Simulation summary

Within r2SCAN meta-GGA, Pd3 Pt1 Si4 in P4mm is found to have a volume of 14.3 Å³/atom. C1 Hf1 Ta1 in P3m1 was studied in WC, where its formation energy equals -0.63 eV/atom. Within r2SCAN meta-GGA, Hf1 O5 W1 in Pm (under uniaxial strain of +2.4% in the [001] direction, other dimensions fixed) is found to have a mean distance to the nearest neighbour of 1.893 Å, a shortest distance from Hf to its first shell of neighbours of 1.964 Å and a longest distance from Hf to its first shell of neighbours of 2.190 Å. ordered Si0.5Ge0.5 in Amm2 (+2.4% (100) biaxial strain, out-of-plane dimension fixed) was studied in GGA-PBE, where its lowest optical phonon at the zone centre (negative if imaginary) equals 79.79 cm⁻¹. Within GGA-PBE, Cd1 S1 Se1 Sn1 in R3m is found to have a formation energy of -0.45 eV/atom. Within HSE06@PBE, ordered Zn0.75Cd0.25S0.5Se0.25Te0.25 in Cm (biaxial ε∥ = +0.5%, (001) plane) is found to have a calculated band gap of 1.26 eV. Within r2SCAN meta-GGA, Al1 O6 Sr2 Ta1 in P4/mmm is found to have a calculated smallest direct gap of 2.049 eV. Within GGA-PBE, a freestanding sheet of Cl2 Pb1 (in-plane εxx = εyy = +1.5%) is found to have an electron affinity of 4.46 eV.